compound  case  functional  remark  result
gaseous InEt2Cl⁺  doublet, cation of: chlorodiethylindium  ωB97X-D3(BJ)  -  Hirshfeld charge on the In atom 0.75 e; least positive Hirshfeld charge on one ethyl ligand 0.11 e; most positive Hirshfeld charge on one ethyl ligand 0.29 e; Hirshfeld charge on the Cl atom -0.15 e; Hirshfeld spin population on the In atom 0.13; lowest Hirshfeld spin population on one ethyl ligand 0.12
gaseous InMe2(NEtMe)⁺  doublet, cation of: (ethylmethylamido)dimethylindium  ωB97X-D3(BJ)  -  Hirshfeld charge on the In atom 0.71 e; Hirshfeld charge on each methyl ligand -0.07 e; Hirshfeld charge on the ethylmethylamido ligand 0.42 e; Hirshfeld spin population on the In atom 0.01; Hirshfeld spin population on each methyl ligand 0.01; Hirshfeld spin population on the ethylmethylamido ligand 0.97
gaseous InMeF2  name: difluoro(methyl)indium  ωB97X-D3(BJ)  -  Hirshfeld charge on the In atom 0.81 e; Hirshfeld charge on the methyl ligand -0.07 e; Hirshfeld charge on each F atom -0.37 e
gaseous InMe(NH2)⁻  singlet, anion of: amido(methyl)indium  ωB97X-D3(BJ)  a structure keeps a stray imaginary mode  Hirshfeld charge on the In atom -0.16 e; Hirshfeld charge on the methyl ligand -0.42 e; Hirshfeld charge on the amido ligand -0.42 e
gaseous InMe2(OAc)⁺  doublet, cation of: (acetato)dimethylindium  ωB97X-D3(BJ)  -  Hirshfeld charge on the In atom 0.82 e; least positive Hirshfeld charge on one methyl ligand 0.04 e; most positive Hirshfeld charge on one methyl ligand 0.25 e; Hirshfeld charge on the acetato ligand -0.11 e; Hirshfeld spin population on the In atom 0.13; lowest Hirshfeld spin population on one methyl ligand 0.09
gaseous In(O2CH)2⁺  singlet, cation of: bis(formato)indium  ωB97X-D3(BJ)  -  Hirshfeld charge on the In atom 1.10 e; Hirshfeld charge on each formato ligand -0.05 e
gaseous In(NH2)⁺  doublet, cation of: amidoindium  ωB97X-D3(BJ)  -  Hirshfeld charge on the In atom 0.77 e; Hirshfeld charge on the amido ligand 0.23 e; Hirshfeld spin population on the In atom 0.02; Hirshfeld spin population on the amido ligand 0.98
gaseous InMe(PH3)  name: methyl(phosphine)indium  ωB97X-D3(BJ)  -  Hirshfeld charge on the In atom 0.19 e; Hirshfeld charge on the methyl ligand -0.30 e; Hirshfeld charge on the phosphine ligand 0.12 e